Calculated properties

Within r2SCAN+rVV10, rhombohedral Al₂O₃(0001) covered by rhombohedral NaYS₂(0001) is found to have a work of separation per unit area of 1.13 J m⁻², a minimum interfacial distance of 2.19 Å and an interface dipole of -2.22 eV.

Within r2SCAN+rVV10, P21/c MoO2(100) on I4/mcm Mo5Si3(101), fit 2 is found to have a work of separation per unit area of 2.42 J m⁻², a minimum interfacial distance of 1.76 Å and a ΔΦ (MoO₂ relative to Mo₅Si₃) of -0.351 eV.

Within a dielectric-dependent hybrid + spin-orbit coupling, the junction between SrZrO₃ and SrHf₀.₂₅Ti₀.₇₅O₃, strained to NdScO₃ (001) (remark: this method failed a lab check: barrier for electrons) is found to have an electron barrier from SrZrO₃ into SrHf₀.₂₅Ti₀.₇₅O₃ of -1.54 eV.

a hexagonal LiPd(10-10) contact to rhombohedral CsGeI₃(11-20) was studied in r2SCAN+rVV10 with HSE06 band edges (remark: this method failed a lab check: a barrier's change between two metals on one substrate), where its Schottky barrier to the conduction band equals 0.535 eV and its Schottky barrier to the valence band equals 0.533 eV.

Within r2SCAN+rVV10 with HSE06 band edges, the hexagonal MoS₂(0001)/tetragonal SrMoO₄(001) heterojunction, lattice match 2 is found to have a hole barrier from MoS₂ into SrMoO₄ of 2.46 eV and an electron barrier from SrMoO₄ into MoS₂ of -1.27 eV.

Within r2SCAN+rVV10, cubic RbI(110) covered by cubic Lu₂Ti₂O₇(110), lattice match 2 is found to have a work of separation per unit area of 0.472 J m⁻², a minimum interfacial distance of 2.81 Å and an interface dipole of 0.0831 eV.

Zn4SeS3 [I-42m] was studied in HSE, where its smallest vertical energy difference, up to 5 eV, between the electron band and the next band near the conduction band edge in HSE06 equals 1.06 eV.

InSe(0001) (P6₃/mmc) covered by cubic LaPd₃(111) was studied in r2SCAN+rVV10, where its minimum interfacial distance equals 2.41 Å and its interface dipole equals -1.15 eV.

an orthorhombic Y₃Ge₄(001) contact to tetragonal Bi₂O₂Te(101) was studied in r2SCAN+rVV10 with HSE06 band edges (remark: this method failed a lab check: a barrier's change between two metals on one substrate), where its Schottky barrier to the valence band equals 0.573 eV.

a tetragonal MoO₂(100) contact to monoclinic Ga₂O₃(100) was studied in r2SCAN+rVV10 with HSE06 band edges (remark: this method failed a lab check: a barrier's change between two metals on one substrate), where its Schottky barrier to the conduction band equals 2.57 eV and its Schottky barrier to the valence band equals 1.60 eV.

Within r2SCAN+rVV10, Fm-3m Pt(111) on P6/mmm ThNi2(0001), fit 2 is found to have a work of separation per unit area of 4.59 J m⁻², a minimum interfacial distance of 2.71 Å and a ΔΦ (Pt relative to ThNi₂) of 2.72 eV.

a hexagonal WN(0001) contact to tetragonal KAlF₄(001), lattice match 2 was studied in r2SCAN+rVV10 with HSE06 band edges (remark: this method failed a lab check: a barrier's change between two metals on one substrate), where its Schottky barrier to the conduction band equals 8.28 eV and its Schottky barrier to the valence band equals 1.42 eV.

Within r2SCAN+rVV10, Hf3S [Cmcm] is found to have a work of adhesion to Mg(0001) (r2SCAN+rVV10) of 1.74 J m⁻², a r2SCAN+rVV10 interfacial energy with Mg(0001) of 0.59 J m⁻² and a r2SCAN+rVV10 wetting ratio with Mg(0001) of 1.232.

Within r2SCAN+rVV10, cubic CuBr(110) covered by orthorhombic SrH₂(100) is found to have a work of separation per unit area of 1.04 J m⁻², a minimum interfacial distance of 1.50 Å and an interface dipole of -0.602 eV.

the cubic Cu₃NbSe₄(100)/kesterite Cu₂ZnSnS₄(001) heterojunction was studied in r2SCAN+rVV10 with HSE06 band edges, where its hole barrier from Cu₃NbSe₄ into Cu₂ZnSnS₄ equals -0.928 eV and its electron barrier from Cu₂ZnSnS₄ into Cu₃NbSe₄ equals -0.109 eV.

Within r²SCAN, a Ru₃Tc electrode on HfO₂ (remark: a learned potential made the glass; this method failed a lab check: effective work function on HfO₂) is found to have an effective work function of 4.34 eV.

Within r2SCAN+rVV10 with HSE06 band edges, the rhombohedral ZnSnO₃(11-20)/cubic SrTiO₃(110) heterojunction is found to have a hole barrier from ZnSnO₃ into SrTiO₃ of -0.166 eV and an electron barrier from SrTiO₃ into ZnSnO₃ of -0.356 eV.

Within r2SCAN+rVV10, orthorhombic OsAs₂(101) covered by fcc Al(100) (remark: this method failed a lab check: work of separation) is found to have a work of separation per unit area of 2.46 J m⁻².

Within r2SCAN+rVV10, monoclinic SrNb₂O₆(011) covered by orthorhombic BiTi₈O₇(010) is found to have a minimum interfacial distance of 1.98 Å and an interface dipole of 1.64 eV.

a HfSb electrode on Al₂O₃ was studied in r²SCAN (remark: a learned potential made the glass; this method failed a lab check: effective work function on HfO₂), where its effective work function equals 4.00 eV.

Within r2SCAN+rVV10, I4/mmm SrO2(001) on P42/nmc Zn3P2(001) is found to have a work of separation per unit area of 0.456 J m⁻², a minimum interfacial distance of 2.06 Å and an interface dipole of -0.913 eV.

monolayer BiOCl on Au(111) was studied in r2SCAN+rVV10, where its W_ad (unrelaxed) equals 0.376 J m⁻², its interfacial separation d_int equals 3.05 Å, its WF of the contact equals 5.26 eV and its vacuum level shift on adding the 2D layer equals -0.476 eV.

Within r2SCAN+rVV10, cubic GaAs(110) covered by β-KBiS₂(10-14) is found to have a work of separation per unit area of 0.505 J m⁻², a minimum interfacial distance of 2.33 Å and an interface dipole of -1.77 eV.

Within dielectric-dependent PBE0, Sc₀.₇Nb₀.₃O₁.₈ on top of 4H-SiC (remark: a learned potential made the glass) is found to have a computed dielectric film band gap (E_g) of 5.45 eV.

monoclinic Ga₄GeO₈(001) covered by cubic CdS(110) was studied in r2SCAN+rVV10, where its work of separation per unit area equals 0.442 J m⁻², its minimum interfacial distance equals 2.37 Å and its interface dipole equals -0.149 eV.

Within r2SCAN+rVV10, rhombohedral NiCl₂(0001) covered by fcc Ag(111) (remark: this method failed a lab check: work of separation) is found to have a work of separation per unit area of 0.481 J m⁻².

Within r2SCAN+rVV10, Pnma FeB(001) on I41/a BaWO4(001) is found to have a minimum interfacial distance of 1.95 Å and an interface dipole of 1.13 eV.

Within r2SCAN+rVV10, monoclinic HgCdO₂(11-1) covered by cubic CdS(110) is found to have a work of separation per unit area of 0.607 J m⁻², a minimum interfacial distance of 2.28 Å and an interface dipole of 0.569 eV.

Within r2SCAN+rVV10 with HSE06 band edges, a cubic ZrMo₂(100) contact to trigonal Ag₂BaS₂(0001) (remark: this method failed a lab check: a barrier's change between two metals on one substrate) is found to have a Schottky barrier to the conduction band of 0.149 eV and a Schottky barrier to the valence band of 1.84 eV.

R32 Ga7Te10(01-12) on P-4m2 AlGaAs2(112) [zincblende (110)] was studied in r2SCAN+rVV10 with HSE06 band edges, where its hole barrier from Ga₇Te₁₀ into AlGaAs₂ equals 0.313 eV and its electron barrier from AlGaAs₂ into Ga₇Te₁₀ equals 0.0507 eV.

Within r2SCAN+rVV10 with HSE06 band edges, a tetragonal V₃B₂(100) contact to tetragonal SnF₄(001) (remark: this method failed a lab check: a barrier's change between two metals on one substrate) is found to have a Schottky barrier to the conduction band of -0.175 eV and a Schottky barrier to the valence band of 5.72 eV.

Within r2SCAN+rVV10 with HSE06 band edges, a tetragonal NbAs(001) contact to triclinic HfZrO₄(101) [baddeleyite (-101)] (remark: this method failed a lab check: a barrier's change between two metals on one substrate) is found to have a Schottky barrier to the conduction band of 0.933 eV and a Schottky barrier to the valence band of 4.44 eV.